{"compound": "HfZrO4", "space_group": "Pc", "system": "Cu on Hf's site, polar orthorhombic phase, Hf and Zr in alternate (001) planes, charge -2, spin 1/2, about C1 symmetry", "method": "PBEsol on HSE06 geometries", "total spin population on the Cu atoms [electrons]": 0.61, "total spin population on the Hf atoms [electrons]": 0.01, "total spin population on the O atoms [electrons]": 0.38, "total spin population on the Zr atoms [electrons]": 0.01}
{"compound": "AbA-BcB-AbA-stacked 3-layer WSe2", "system": "sites lettered from the bottom, anions in capitals, in an applied vertical field D/ε0, positive upward, atoms held fixed, steps are vacuum above minus below, without the applied field's own drop", "method": "HSE06 on r2SCAN+rVV10 geometries", "remark": "not checked against measurements", "ΔV at D/ε0 = -2 V/nm [mV]": -3300.8, "ΔV at D/ε0 = 0 V/nm [mV]": 0.0, "ΔV at D/ε0 = 2 V/nm [mV]": 3300.9}
{"compound": "α-cristobalite SiO2(101) with 4.9 single silanols per nm²", "system": "reaction O-H* + SiHCl3 → O-SiHCl2* + HCl (first ligand exchange), 1.63 nm² cell", "method": "ωB97M-V//r2SCAN+rVV10", "remark": "r2SCAN+rVV10 missed its lab check on barriers", "activation energy with respect to the adsorbed reactant [eV]": 0.79, "transition-state energy relative to the separated reactants [eV]": 0.34, "activation energy of the reverse reaction starting from the adsorbed products [eV]": 1.12, "max(Ej − Ei) over all states i and later states j of the reaction path, including the desorbed state [eV]": 0.79}
{"compound": "chlorine-passivated silicon (110) surface", "system": "reaction GeH2(g) + Cl* → GeH2Cl* (insertion in a surface bond) at a surface Si atom, 1.25 nm² cell", "method": "transition-state theory on ωB97M-V//r2SCAN+rVV10", "remark": "not checked against measurements; includes the strain of a crowded layer", "log10 of the gas-surface reaction rate in s⁻¹ per free site at a reactant gas pressure of 1 Torr and 400 °C": -2.1, "log10 of the gas-surface reaction rate in s⁻¹ per free site at a reactant gas pressure of 1 Torr and 600 °C": -1.3, "log10 of the gas-surface reaction rate in s⁻¹ per free site at a reactant gas pressure of 1 Torr and 800 °C": -0.8, "log10 of the gas-surface reaction rate in s⁻¹ per free site at a reactant gas pressure of 1 Torr and 1000 °C": -0.4, "log10(k/s⁻¹) from the adsorbed state at 400 °C": 5.2, "log10(k/s⁻¹) from the adsorbed state at 600 °C": 6.5}
{"compound": "B-ditantalum pentoxide", "system": "Re replacing Ta", "method": "DD-RSH-CAM", "max. stable charge state q [e]": 2, "lowest value of q among the stable charge states [e]": -3}
{"compound": "4-cation-layer unsupported (101) slab of anatase TiO2 (space group I41/amd)", "system": "2×1 cell, with 2 HCl taken up on each face per 39 Å² cell", "method": "PBEsol on r2SCAN+rVV10 geometries", "remark": "not checked against measurements; sensitive to the arrangement of H", "absolute difference in E_vac between the top and bottom surfaces [eV]": 0.00}
{"compound": "amorphous indium gallium zinc oxide with an atomic ratio of In:Ga:Zn = 1:1:4", "system": "O atom (bonded to 1 In and 3 Zn; 3.96 Å from the defect) at interstitial H (charge -1; as a hydroxyl; nearest metals Zn at 2.5 Å, In at 2.5 Å, Zn at 2.6 Å, Zn at 2.6 Å and In at 2.7 Å)", "method": "DFT (r2SCAN)", "remark": "not checked against measurements; a learned potential made the glass; it may ionize in a larger cell; metals trap two of the electrons, and in HSE06 such forms are almost never as stable as charge +1; includes a lasting rearrangement of the glass; without the cell's charged background, about 0.2 eV higher per unit of positive charge; with the core hole its sign may differ", "initial-state ΔBE(O 1s) vs. the O mean in the defect-free film [eV]": 0.43, "O 1s binding energy shift in the initial-state approximation, relative to the same atom without the defect [eV]": 0.16}
{"compound": "the gas-phase reaction TeHMe → TeMe + H", "method": "PBE0-D3(BJ)", "Te-H bond length to the leaving ligand in the reactant [Å]": 1.658, "total Wiberg-Mayer bond order to the leaving ligand": 0.99, "k_rel (relaxed force constant) of the bond undergoing dissociation [N/m]": 273, "Q_Bader(L), L = leaving ligand, reactant geometry [e]": -0.23, "unrelaxed electronic dissociation energy [kJ mol⁻¹]": 299}
{"compound": "Ca2Pd3Ge", "space_group": "R-3m", "method": "DFT (r2SCAN)", "remark": "not checked against measurements", "ρ₀λ product along a (constant mean free path approximation) [×10⁻¹⁶ Ω m²]": 27.3, "resistivity–mean free path product for transport along c, constant-λ approximation [×10⁻¹⁶ Ω m²]": 13.8, "directionally averaged resistivity–mean free path product, constant-λ approximation [×10⁻¹⁶ Ω m²]": 20.6}
{"compound": "elementary step HCOOH* → COOH* + H* over Ru(0001) in the presence of 1.3 adsorbed PhEt molecules per nm²", "system": "1.59 nm² cell, PhEt: ethylbenzene", "method": "harmonic transition-state theory on optB88-vdW//rev-vdW-DF2", "remark": "the same calculation in rev-vdW-DF2 missed its lab check on clean surfaces' barriers; any barrier to entering the layer is left out", "log10 of the reactive sticking coefficient at 300 °C, neglecting site blocking by the layer": -0.2}
{"compound": "gaseous AlOF2⁺", "system": "triplet, cation of: difluorooxoaluminium", "method": "ωB97X-D3(BJ)", "energy of zero-point vibrations [eV]": 0.175}
{"compound": "LiNbO3", "space_group": "R3c", "system": "LiNbO3-type structure, in shear on (01-12) along [01-1-1], other stresses relaxed", "method": "DFT (PBEsol)", "true shear stress at a shear strain of 14.9% [GPa]": 9.36, "true shear stress at a shear strain of 15.4% [GPa]": 9.41, "true shear stress at a shear strain of 15.8% [GPa]": 9.41, "true shear stress at a shear strain of 16.2% [GPa]": 9.19}
{"compound": "NH3* → NH2* + H* on Mo(321) precovered with 9.0 C/nm²", "system": "1.11 nm² cell", "method": "RPBE//rev-vdW-DF2", "remark": "the surface itself rearranges; the search may have missed a lower arrangement of the layer; may include a further rebuilding of the surface", "ETS − EIS, with the adsorbed reactant as initial state [eV]": 1.14, "ETS(covered) − ETS(clean), both relative to the gas phase [eV]": 0.27}
{"compound": "NO adsorbate layer on the mixed Mo–Si termination of tetragonal MoSi2(110)", "system": "1.25 nm² cell", "method": "rev-vdW-DF2", "remark": "not checked against measurements; the surface itself rearranges", "mean energy of adsorption per adsorbed species at 12.0 nm⁻² (more negative = stronger binding, zero = unbound) [eV]": -1.73}
{"compound": "the reaction CH2CH* + O* → C2H2* + OH* on Ir(211)", "method": "harmonic transition-state theory on optB88-vdW//rev-vdW-DF2", "remark": "the same calculation in rev-vdW-DF2 missed its lab check on barriers", "log10 k_fwd (s⁻¹ per site, unit coverages) at 200 °C": -7.0, "log10 k_fwd (s⁻¹ per site, unit coverages) at 300 °C": -3.6, "log10 k_fwd (s⁻¹ per site, unit coverages) at 400 °C": -1.2, "log10 of the backward rate constant in site⁻¹ s⁻¹ at 300 °C and unit coverages": -3.4}
{"compound": "N interstitial at the Σ5 (310)[001] symmetric tilt grain boundary in CsCl-type NiAl", "system": "one solute atom per 0.78 nm²", "method": "DFT (PBEsol)", "remark": "not checked against measurements", "Rice-Wang change in cleavage work per impurity atom (negative when embrittling), impurity at its minimum-energy site on either cleaved surface [eV]": -1.14}
{"compound": "O vacancy decorated with 2 H atoms close to the a-Al2O3/bixbyite-In2O3(001) interface", "system": "0.1 Å into the amorphous Al2O3 from interface 1", "method": "hybrid DFT (HSE06)", "remark": "one site in one model; the passivant doesn't stay bonded at the defect; the defect moves or rebonds away from this site", "total spin magnetisation in charge state +4 [Bohr magnetons]": 0.00}
{"compound": "amorphous indium gallium zinc oxide with an atomic ratio of In:Ga:Zn = 1:3:6", "system": "O atom (bonded to 1 In and 2 Ga; 3.55 Å from the defect) at interstitial H (charge -1; as a hydroxyl; nearest metals Zn at 2.4 Å, Zn at 2.5 Å, Ga at 2.8 Å, Ga at 2.9 Å and Zn at 2.9 Å)", "method": "DFT (r2SCAN)", "remark": "such values missed their lab check; a learned potential made the glass; it may ionize in a larger cell; metals trap two of the electrons, and in HSE06 such forms are almost never as stable as charge +1", "¹⁷O quadrupole coupling C_Q (eQV_zz/h) [MHz]": 6.27, "EFG tensor asymmetry": 0.04}
{"compound": "the reaction SiI2CH2CHCH2* → SiICH2CHCH2* + I* on Si-terminated CoSi2(111)", "method": "RPBE//rev-vdW-DF2", "remark": "not checked against measurements", "energy change of the surface reaction, each species adsorbed on its own [eV]": -0.29}
{"compound": "β-Si3N4(0001) (6.0 NH2/nm², 6.0 NH/nm²)", "system": "Hf atom (bonded to 4 Br, and to N of the surface) of intact adsorbed HfBr4, coverage 0.67 per nm²", "method": "r2SCAN ΔSCF on r2SCAN+rVV10 geometries", "remark": "its lab check passed, but had no case like this; its calibration, in a metal, may not carry over; less sure, as electrons probably drifted into a level that the hole pulls down; less sure for a transition metal in a compound", "Hf 4f7/2 binding energy (referenced to the vacuum level of the adsorbate-free surface, calibrated to one measured line) [eV]": 21.32}
{"compound": "pair of neutral Y and Tc atoms in vacuum", "system": "lowest electronic state found, relative to the separate atoms", "method": "scalar-relativistic CCSD(T)", "remark": "not checked against measurements; less sure, as one determinant describes the pair poorly", "interatomic potential energy U(r) at r = 0.6 Å [eV]": 1372.3, "interatomic potential energy U(r) at r = 1.8 Å [eV]": 0.097, "interatomic potential energy U(r) at r = 2 Å [eV]": -1.745}
{"compound": "pristine MgO(100)", "system": "Si atom (bonded to 3 H and N; one of 2 alike) of intact adsorbed trisilylamine, coverage 0.71 per nm²", "method": "PBEsol ΔSCF on r2SCAN+rVV10 geometries", "remark": "its lab check passed, but had no case like this; at best metastable, as a reacted form is lower", "Si 2p3/2 binding energy (referenced to the vacuum level of the adsorbate-free surface, calibrated to one measured line) [eV]": 105.52}
{"compound": "dissociative attachment process e + SnCl4(PH3) → Cl⁻ + SnCl3(PH3) in the gas phase", "method": "ωB97M-V//ωB97X-D3(BJ)", "remark": "not checked against measurements", "thermochemical onset at 0 K [eV]": -0.11}
{"compound": "Cu substituting for Si at the (101) twin boundary in MnP-type NiSi", "system": "one solute atom per 1.01 nm²", "method": "RPBE", "remark": "not checked against measurements; the fracture surfaces are metastable", "Rice-Wang change in cleavage work per impurity atom (negative when embrittling), impurity at its minimum-energy site on either cleaved surface [eV]": -0.30}
{"compound": "ion-pair production in the gas phase (e + ZrCl4(NH3) → NH3⁺ + ZrCl4⁻ + e)", "method": "B2GP-PLYP-D3(BJ)//ωB97X-D3(BJ)", "remark": "not checked against measurements", "thermochemical onset at 0 K [eV]": 9.49}
{"compound": "copper (Cu)", "space_group": "#225", "system": "Cu-site Bi at the (111) ISF", "method": "RPBE on r2SCAN geometries", "remark": "not checked against measurements", "segregation energy at the site closest to the fault plane (negative = bound) [eV]": -0.097}
{"compound": "the reaction CH3CCH3* → CH3CCH2* + H* on Si/Ti-terminated C54-TiSi2(131) (axes a < b < c)", "method": "rev-vdW-DF2", "remark": "not checked against measurements", "energy change of the surface reaction, each species adsorbed on its own [eV]": 0.04}
{"compound": "gas-phase dissociative ionization e⁻ + In(Me-amd) → In + Me-amd⁺ (rearranged) + 2 e⁻", "system": "Me-amd: N,N'-dimethylacetamidinato", "method": "PBE0-D3(BJ)//ωB97X-D3(BJ)", "remark": "not checked against measurements", "thermochemical onset at 0 K [eV]": 11.33}
{"compound": "N dangling bond (backed by three Ga) near the interface of Al2SiO5 on GaN(0001)", "system": "1.1 Å into the GaN from interface 2, the N face, (000-1), of GaN against Al2SiO5, total charge 0, reaction: N• + H2 → N-H + H", "method": "DFT (r2SCAN)", "remark": "one path at one site in one model; the start was held apart, and is no minimum; the released atom ends up bonded, not free; not checked against measurements", "initial-state energy on the reaction path, measured from the bare neutral dangling bond and isolated H2 [eV]": 0.68}
{"compound": "pair of neutral H and Sc atoms in vacuum", "system": "lowest electronic state found, head-on collision, by centre-of-mass energy", "method": "scalar-relativistic ωB97M-V", "remark": "not checked against measurements", "minimum internuclear distance at a collision energy of 1 eV [Å]": 1.173, "minimum internuclear distance at a collision energy of 3 eV [Å]": 1.071, "minimum internuclear distance at a collision energy of 10 eV [Å]": 0.870, "minimum internuclear distance at a collision energy of 30 eV [Å]": 0.651, "minimum internuclear distance at a collision energy of 100 eV [Å]": 0.4397, "minimum internuclear distance at a collision energy of 300 eV [Å]": 0.2756}
{"compound": "polar orthorhombic (Pca21) Hf0.5Zr0.5O2 with Ce on 6.25% of the cation sites", "system": "(001) film at -1% biaxial strain, one quasi-random Hf15Zr15Ce2O64 cell, lowest unconstrained path found for polarization reversal in 32 formula units", "method": "HSE06 on r2SCAN+rVV10 geometries", "theoretical electronic band gap (at the transition state) [eV]": 4.1}
{"compound": "substitutional La on the Hf site with a paired O vacancy at the 180° domain boundary on the (100) plane in polar Pca2₁ HfO2", "system": "with the tetragonal pattern kept and the polar layers in register, charge +1, defect at (0, 0, 0) and (0.25, -0.25, 0.25) of the non-polar parent's cell, 3-fold O site, one defect per 51 Å² of wall, wall moving with oxygen staying in its cation tetrahedron", "method": "HSE06 on r2SCAN+rVV10 geometries", "remark": "not checked against measurements; depends on the cell's width", "barrier to domain-wall motion in the defect-free reference, same wall area [eV]": 0.337}